Simulation summary

1. rhombohedral Pd4 Sc3 Zn1 in R3̄m, no. 166: r2SCAN unscreened free-carrier plasma energy ħω_p 5.44 eV, minimum principal-axis bare plasma energy ħω_p,min 5.35 eV, lowest plasmon energy ħω_pl 11.30 eV, localized surface plasmon resonance quality factor −ε1/ε2 at 633 nm 0.69, solar absorptivity of the opaque material 36 %, daylight transmission at 10 nm thickness 52 %
2. tetragonal Ba1 Ge1 In1 Rh1 in P4/nmm, no. 129: r2SCAN L* (CIELAB colour) 75, a* 6, CIELAB b* (+ yellow, − blue) 3, CIE 1976 a,b chroma 7
3. orthorhombic Al2 Ca3 Sb4 in Pnnm, no. 58: r²SCAN+rVV10 single-crystal elastic constant C11 59.2 GPa, single-crystal elastic constant C12 21.6 GPa, single-crystal elastic constant C13 26.7 GPa, single-crystal elastic constant C22 88.0 GPa, single-crystal elastic constant C23 33.4 GPa, single-crystal elastic constant C33 95.7 GPa
4. tetragonal Co2 Ni9 Zn1 in P4/mmm, no. 123: r2SCAN ΔEf -0.04 eV atom⁻¹